Within r2SCAN+rVV10 with independent particles and HSE06's gap, where absorption reaches 1 per μm, tetragonal AgInMg2Te4 in I-42m (gap: HSE06, wavelength: 589, thickness: 500) is found to have a photon energy at which absorption reaches 1 per μm of 2.08 eV.